Calculated properties

Compound  Case  Theory  Remark  Lowest segregation energy, referenced to a substitutional site in bulk Mo (negative values favour segregation) [eV]
sulfur at the Σ5 (210)[001] symmetric tilt grain boundary in bcc molybdenum  area per solute atom of 0.89 nm²  RPBE  the same calculation in r2SCAN missed its lab check  -2.40